formula, symmetry, system, functional, remark, result
orthorhombic HfZr₂TiN₄, Pmm2, -1.5% biaxial strain in the (001) plane, DFT-r2SCAN, -, density of electronic states g(E) within roughly 0.2 eV on either side of the Fermi level 0.345 states/eV per atom; energy relative to the unstrained structure 9.184 meV/atom; average in-plane stress (tensile positive) -8.536 GPa
orthorhombic TiTaSi₄, Amm2, -, DFT-PBEsol, -, density of electronic states g(E) within roughly 0.2 eV on either side of the Fermi level 0.434 states/eV per atom
rhombohedral Ga₂NP, R3m, -0.8% uniaxial strain along [0001], DFT (LDA), -, density of electronic states g(E) within roughly 0.2 eV on either side of the Fermi level 0.071 states/eV per atom; energy relative to the unstrained structure 0.622 meV/atom; uniaxial stress (tension positive) -1.829 GPa
trigonal InAgCu₂, P3̄m1, -, DFT (LDA), doubtful, density of electronic states g(E) within roughly 0.2 eV on either side of the Fermi level 0.280 states/eV per atom
δ′-NbN, P63/mmc, -, DFT-PBEsol, -, density of electronic states g(E) within roughly 0.2 eV on either side of the Fermi level 0.205 states/eV per atom
monoclinic Ni₃Cu₃Sn₂, Pm, "+3% biaxial strain in the (001) plane, other dimensions held", optB88-vdW, -, density of electronic states g(E) within roughly 0.2 eV on either side of the Fermi level 0.562 states/eV per atom
hexagonal Cu₃Sn, P6̄m2, -, DFT-PBE, -, density of electronic states g(E) within roughly 0.2 eV on either side of the Fermi level 0.402 states/eV per atom; Fermi-surface average of v_F 7.689 10⁵ m/s
monoclinic Si₅C₃, Pm, +2% uniaxial strain along [100], DFT-PBEsol, -, density of electronic states g(E) within roughly 0.2 eV on either side of the Fermi level 0.150 states/eV per atom; energy relative to the unstrained structure 4.136 meV/atom; uniaxial stress (tension positive) 5.391 GPa
trigonal Pb₃Ge₅, P3m1, on the lattice of Sn3Ge5, SCAN, -, density of electronic states g(E) within roughly 0.2 eV on either side of the Fermi level 0.258 states/eV per atom
Fe2MnNiB4, Pm, -, DFT (LDA), -, density of electronic states g(E) within roughly 0.2 eV on either side of the Fermi level 0.581 states/eV per atom; spin polarization around the Fermi energy -36.91 %; largest local magnetic moment (spin contribution) 1.232 μB
hexagonal Pt₆GeSi₂, P6̄, -1% uniaxial strain along [0001], SCAN, -, density of electronic states g(E) within roughly 0.2 eV on either side of the Fermi level 0.192 states/eV per atom
RuAu4, R-3m, +0.75% biaxial strain in the (0001) plane, DFT-r2SCAN, -, density of electronic states g(E) within roughly 0.2 eV on either side of the Fermi level 0.502 states/eV per atom; spin polarization around the Fermi energy -23.84 %; largest local magnetic moment (spin contribution) 1.462 μB
tetragonal Sr₂CdFeO₄, I4/mmm, -, LAK, doubtful, density of electronic states g(E) within roughly 0.2 eV on either side of the Fermi level 0.095 states/eV per atom; spin polarization around the Fermi energy 32.18 %
trigonal SnNb₃C₂Ge₂, P3m1, -, SCAN, -, density of electronic states g(E) within roughly 0.2 eV on either side of the Fermi level 0.685 states/eV per atom
tetragonal CoAlCu₂, P4mm, -, RPBE, -, density of electronic states g(E) within roughly 0.2 eV on either side of the Fermi level 0.503 states/eV per atom; Fermi-surface average of v_F 3.632 10⁵ m/s; spin polarization around the Fermi energy 12.12 %; largest local magnetic moment (spin contribution) 0.204 μB
cubic TiMoCu₄, F4̄3m, on the lattice of TiMoCo4, DFT-PBEsol, -, density of electronic states g(E) within roughly 0.2 eV on either side of the Fermi level 1.146 states/eV per atom; spin polarization around the Fermi energy 1.79 %; largest local magnetic moment (spin contribution) 0.072 μB
rhombohedral Pb₅C₄Ge, R3m, at 1.5 GPa, DFT (LDA), -, density of electronic states g(E) within roughly 0.2 eV on either side of the Fermi level 0.190 states/eV per atom
Ti2SiGe, P-6m2, "-2.4% biaxial strain in the (0001) plane, other dimensions held", DFT-r2SCAN, doubtful, density of electronic states g(E) within roughly 0.2 eV on either side of the Fermi level 0.337 states/eV per atom
monoclinic SrCaCd₄Bi₄, P2/m, -3% biaxial strain in the (001) plane, PBE+D3(BJ), "doubtful: the average over energy may be far from the value at the Fermi level itself, and can even change the other way", density of electronic states g(E) within roughly 0.2 eV on either side of the Fermi level 0.071 states/eV per atom
simple cubic Bi, Pm-3m, -, DFT-PBE, -, density of electronic states g(E) within roughly 0.2 eV on either side of the Fermi level 0.577 states/eV per atom; Fermi-surface average of v_F 16.40 10⁵ m/s
orthorhombic FeCoB, Ima2, -, DFT-r2SCAN, -, density of electronic states g(E) within roughly 0.2 eV on either side of the Fermi level 0.481 states/eV per atom; spin polarization around the Fermi energy -53.88 %; largest local magnetic moment (spin contribution) 2.479 μB
Ga3Sn, Cm, -, DFT-PBEsol, -, density of electronic states g(E) within roughly 0.2 eV on either side of the Fermi level 0.276 states/eV per atom
MgPt, R-3m, -, r2SCAN+rVV10, -, density of electronic states g(E) within roughly 0.2 eV on either side of the Fermi level 0.414 states/eV per atom; Fermi-surface average of v_F 8.577 10⁵ m/s
orthorhombic TiTaC₂, Pmm2, -, DFT-PBE, -, density of electronic states g(E) within roughly 0.2 eV on either side of the Fermi level 0.807 states/eV per atom; Fermi-surface average of v_F 2.773 10⁵ m/s